Calculated properties

According to HISS, a Si dangling bond with two Ge back bonds and one O back bond near the interface between a HfO$_{2}$/SiO$_{2}$ stack and Si$_{0.75}$Ge$_{0.25}$(001) strained to the Si lattice constant (0.4 Å into the Si0.75Ge0.25 from interface 4, the lower (001) face of Si0.75Ge0.25 against SiO2, total charge 0, reaction: Si-H + H2S → Si-SH + H2) (remark: one path at one site in one model; not checked against measurements) has an energy of the initial state relative to the neutral passivated site alone and H2S in the gas of -0.35 eV.
At the HSE06 level, a nearest-neighbor $\mathrm{v_{O}}$–$\mathrm{Y_{La}}$ pair in hexagonal lanthanum oxide (#164) (charge +1, spin 1/2, on the O site with 6 La at a mean 2.73 Å, about Cs symmetry, nucleus: La with 6 O at 2.30 to 2.70 Å, 4.11 Å from the atom with the most spin) shows a net spin on the atom (in its Voronoi cell) of 0.117 electrons, a net s spin on the atom (in its PAW sphere) of 0.003 electrons, a net p spin on the atom (in its PAW sphere) of 0.009 electrons, a net d spin on the atom (in its PAW sphere) of 0.014 electrons and a net f spin on the atom (in its PAW sphere) of 0.005 electrons.
According to LAK on r2SCAN geometries, a Zn atom (neighbours O at 1.96, 2.04, 2.08, 2.22 and 2.26 Å; nearest metal In at 2.99 Å; 1.74 Å from the defect) at an O vacancy (charge +2; the missing O was bonded to 2 In and 1 Zn; nearest metals Zn at 1.7 Å, In at 2.5 Å, In at 2.6 Å, In at 3.4 Å and In at 3.5 Å) in amorphous indium gallium zinc oxide with an atomic ratio of In:Ga:Zn = 10:1:1 (remark: such values missed their lab check; a learned potential made the glass) has a quadrupole coupling C_Q of ⁶⁷Zn of 22.8 MHz and a field-gradient asymmetry η of 0.72.
At the RPBE on r2SCAN geometries level, the recoil ejection of HfF from the surface of amorphous HfO2 with 6.7 OH per nm², then modified (OH replaced by F: 6.7 per nm²) (kick along the outward normal to the group HfF as a whole with ligands that it shared with its neighbours, which has 4 Hf-O, 2 Hf-F and 1 F-Hf bonds to the surface and whose Hf lies 3.49 Å below the highest atom, 1.19 nm² cell at 0 K) (remark: not checked against measurements; a learned potential made the glass) shows a frozen-atom removal energy (to take neutral HfF far away with every atom frozen) of 18.91 eV.
According to r2SCAN+rVV10//rev-vdW-DF2, the reaction Rh(CH2CHCHCH2)(Cp)* + O* → Rh(CH2CHCHCH)(Cp)* + OH* on Rh(111) precovered with 10.2 O per nm² (A = 1.57 nm²) (remark: the same calculation in rev-vdW-DF2 missed its lab check on clean surfaces' barriers; an adsorbate's ring lies on the surface, and has nearly left its metal; only an estimate, as no saddle converged; the slab's lower magnetic state isn't used) has an activation barrier from the separately adsorbed reactants of 2.33 eV.
At the HSE06 ΔSCF on r2SCAN+rVV10 geometries level, a surface N atom (bonded to 3 H and Al; donating an H bond to Br, donating an H bond to N; 0.1 Å above the adsorbate-free surface's top heavy atom) beside reacted HBr (split into Br (with no bond to the surface) and H (on N)) on (NH$_{2}$ + H)/AlN(10$\bar{1}$0) (one Al-NH$_{2}$ bond per top Al, one N-H bond per top N) (areal coverage of 1.08 per square nanometer) (remark: its lab check passed, but had no case like this; other products may be lower) shows a core-level N 1s binding energy (from the vacuum level of the adsorbate-free surface, calibrated to one measured line) of 404.02 eV and a core-level N 1s binding-energy shift (relative to the substrate's own line) of 3.08 eV.
At the r2SCAN level, substitutional Ag on the W site in amorphous Ni$_{55}$W$_{45}$ (sample mean, one value per site) (remark: a learned potential made the glass) shows a Bader charge of Ag of -0.34 e, a Bader volume of Ag of 16.0 Å³, a magnetic moment of Ag of 0 μB and a distance from Ag to its nearest atom of 2.57 Å.
According to RPBE//rev-vdW-DF2, hydrogen loss from adsorbed CH$_{3}$CH(CH$_{3}$)OH (CH$_{3}$CH(CH$_{3}$)OH* → CH$_{3}$C(CH$_{3}$)OH* + H*) on the Ir(111) slab carrying 1.9 preadsorbed C5H4Me groups per nm² (A = 1.61 nm²) (remark: the reactant is unbound in this method, so this means little) has an activation barrier from the adsorbed reactant of 1.17 eV.
According to HSE06, a nearest-neighbor $\mathrm{Ga_{Si}}$–$\mathrm{B_{C}}$ pair in 4H-silicon carbide (lowest-energy configuration for each charge state) (remark: the pair may not be bound; not checked against measurements) has a change in formation energy at a hydrostatic volume change of -1.5% (charge -2, Fermi level at the valence band top) of 214 meV, a change in formation energy at a hydrostatic volume change of +1.5% (charge -2, Fermi level at the valence band top) of -212 meV, a change in formation energy at -2% biaxial strain in the (001) plane (charge -2, Fermi level at the valence band top) of 350 meV, a change in formation energy at +2% biaxial strain in the (001) plane (charge -2, Fermi level at the valence band top) of -695 meV, a change in formation energy at -1% strain under uniaxial stress along [100] in the most favourable orientation (charge -2, Fermi level at the valence band top) of -38 meV and a change in formation energy at +1% strain under uniaxial stress along [100] in the most favourable orientation (charge -2, Fermi level at the valence band top) of -180 meV.
According to r2SCAN, a nearest-neighbor $\mathrm{Li_{Be}}$–$\mathrm{F_{O}}$ pair in α-beryllium oxide (lowest-energy configuration for each charge state) (remark: the pair may not be bound; not checked against measurements) has a lowest principal value of the elastic dipole (positive if it expands the crystal) (charge -2, Fermi level at the valence band top) of 14.3 eV, a middle principal value of the elastic dipole (positive if it expands the crystal) (charge -2, Fermi level at the valence band top) of 18.5 eV and a highest principal value of the elastic dipole (positive if it expands the crystal) (charge -2, Fermi level at the valence band top) of 29.1 eV.
At the DD-r2SCAN level, the $\mathrm{Tc_{Si}}$ defect in β-silicon nitride (M$_{tot}$ = 2 μ_B at q = -3, M$_{tot}$ = 3 μ_B at q = -4, metastable state at q = -3) (remark: one charge is never the lowest (negative U); an unsure charge correction; such values missed their lab check) shows a relaxation energy (charge -3, from the geometry of charge -4) of 1.37 eV and a relaxation energy (charge -4, from the geometry of charge -3) of 1.29 eV.
According to HSE06, the $\mathrm{Zn_{Mg}}$ defect in rock-salt magnesium oxide (charge +1, spin 1/2, about D2h symmetry, nucleus: Zn with 6 O at 2.02 to 2.13 Å, part of the defect, 2.02 Å from the atom with the most spin) (remark: the isotropic part lacks core polarization) has a principal ⁶⁷Zn hyperfine value (smallest in size) of -50.7 MHz, a principal ⁶⁷Zn hyperfine value (middle in size) of -80.4 MHz and a principal ⁶⁷Zn hyperfine value (largest in size) of -109 MHz.
At the PBEsol level, the close-packed A-type step (square microfacet) on the Ti-terminated (111) surface of titanium nitride (TiN) (#225) (unreconstructed single-layer step, vicinal (335) surface, terrace width 9.5 Å, most stable edge termination in PBEsol at mid-range chemical potentials, lowest-coordinated atom 3-fold N, excess of 1.3 N atoms per period relative to bulk plus terraces) (remark: such dipoles came out smaller than the few measured ones) shows a step dipole moment per period (positive if it lowers the work function) of 0.330 D.
At the ωB97M-V/SMD//B3LYP-D4 level, the aqueous-phase attack of the OH⁻ ion that cleaves the Si–N bond of Si(NH$_{2}$)$_{2}$(OH)-NHSiH$_{3}$ (a cluster representing silicon nitride) (plus 4 explicit H2O, etchant conc. 1 M, proceeding associatively) (remark: this method missed its lab check) shows an electronic energy of the third intermediate relative to the separated reactants (adduct) of -31.4 kJ/mol, an electronic energy of the fourth transition state relative to the separated reactants (H transfer) of -29.6 kJ/mol, an electronic energy of the fourth intermediate relative to the separated reactants (adduct) of -46.1 kJ/mol, an electronic energy of the fifth transition state relative to the separated reactants (H transfer) of -38.9 kJ/mol, an electronic energy of the fifth intermediate relative to the separated reactants (adduct) of -46.4 kJ/mol and an electronic energy of the sixth transition state relative to the separated reactants (Si-N breaks) of -45.0 kJ/mol.
At the RPBE ΔSCF on r2SCAN+rVV10 geometries level, a C atom (bonded to H and 2 C, and to Ru of the surface; one of 3 alike) of intact adsorbed ZrCp(NMe2)3 on clean Ru(0001) (areal coverage of 0.99 per square nanometer) (remark: its lab check passed, but had no case like this; partly dissociated, with a bond stretched by over 18%) shows a core-level C 1s binding energy (from the Fermi level, calibrated to one measured line) of 284.21 eV.
According to PBEsol on HSE06 geometries, the $\mathrm{Au_{Ga}}$ defect in beta-gallium oxide (#12) (charge +1, spin 1/2, on the Ga site with 6 O at a mean 2.00 Å, about C1 symmetry, nucleus: Ga with 4 O at 1.83 to 1.85 Å, 3.42 Å from the atom with the most spin) (remark: the isotropic part lacks core polarization) has an isotropic ⁶⁹Ga hyperfine coupling a of -7.93 MHz and an axial ⁶⁹Ga hyperfine coupling b (A∥ = a + 2b) of 3.10 MHz.
At the LAK on r2SCAN geometries level, an O atom (bonded to 3 In; 3.09 Å from the defect) at an O vacancy (charge +2; the missing O was bonded to 1 In and 2 Ga; nearest metals Ga at 2.6 Å, In at 2.7 Å, In at 2.9 Å, Ga at 2.9 Å and Ga at 3.5 Å) in a-InGaO (In:Ga = 2:1) (remark: such values missed their lab check; a learned potential made the glass; includes a lasting rearrangement of the glass) shows a quadrupole coupling C_Q of ¹⁷O of 4.63 MHz.
According to r2SCAN+rVV10, Sn(NMe2)4 adsorbed on fluorinated bixbyite In2O3(111), with 3.4 bridging F per nm² (molecular adsorption, coverage 0.56 nm⁻²) (remark: not checked against measurements; a bond of the surface opens) has an adsorption energy (negative if bound) of -2.94 eV.
At the r2SCAN level, an O atom (bonded to 1 In and 3 Zn at 1.93 to 2.15 Å) in a-InZnO (In:Zn = 1:5) (melt-quench model no. 3, without defects) (remark: such values missed their lab check; a learned potential made the glass) shows a quadrupole coupling C_Q of ¹⁷O of 1.52 MHz and a field-gradient asymmetry η of 0.41.
According to optB88-vdW//rev-vdW-DF2, the elementary step Al(CH$_{3}$CH(CH$_{2}$)CH$_{3}$)3(ads) → Al(CH$_{3}$CH(CH$_{2}$)CH$_{3}$)2(ads) + CH$_{3}$CH(CH$_{2}$)CH$_{3}$(ads) on Br-precovered Al$_{3}$Sc(111) (mixed Al–Sc termination, 6.9 Br nm⁻²) (A = 2.03 nm²) (remark: the same calculation in rev-vdW-DF2 missed its lab check on clean surfaces' barriers) has an activation barrier from the adsorbed reactant of 1.11 eV and an energy of the transition state relative to the gas-phase reactant of 0.04 eV.
At the r2SCAN molecular dynamics level, the recoil ejection of H from the surface of (2×1)-reconstructed Si$_{0.5}$Ge$_{0.5}$(100) surface with one H bonded to each dimer atom and 4.9 HF per nm² added afterward (1.22 nm² slab at 0 K, H launched at 3.967 eV along the outward normal from 0.91 Å below the top atom, 1 bond to substrate Ge, single run) shows a greatest force pulling the H back of 2.54 eV/Å, a rise of the H at the greatest force of 0.97 Å, an angle of its flight from the normal (as the H comes clear) of 49 degrees, a kinetic energy of its lateral motion (as the H comes clear) of 0.31 eV, a kinetic energy of the slab (as the H comes clear) of 0.04 eV and a largest displacement in the slab (as the H comes clear) of 0.23 Å.
According to PW6B95-D3(BJ)//ωB97X-D3(BJ), the protonolysis reaction TiFI$_{3}$(g) + HF(g) → TiF$_{2}$I$_{2}$(g) + HI(g) (remark: the same calculation in ωB97M-V missed its lab check on activation energies) has an activation enthalpy at 298 K (from separated reactants, singlet path) of 32.5 kJ/mol.
According to DD-PBE0 on r2SCAN geometries, an additional rhodium atom in the amorphous GeS$_{2}$ matrix (charge q = 0, average of all cells) (remark: not checked against measurements; a learned potential made the glass; the guest binds to a flaw of the glass in some cells; a lower path may be missing; the glass settles at the lowest site, which raises the barrier) has a barrier to migrate 10 Å from its lowest site of 2.08 eV.
At the HSE06 level, a nearest-neighbor $\mathrm{F_{O}}$–$\mathrm{Cl_{O}}$ pair in α-alumina (charge +1, spin 1/2, about C1 symmetry, nucleus: O with 4 Al at 1.77 to 2.20 Å, 2.2 Å from the atom with the most spin) (remark: this charge is never the stable one) shows a principal ¹⁷O hyperfine value (smallest in size) of -123 MHz, a principal ¹⁷O hyperfine value (middle in size) of -123 MHz, a principal ¹⁷O hyperfine value (largest in size) of -164 MHz and a core-polarization part of the isotropic ¹⁷O hyperfine coupling of 8.75 MHz.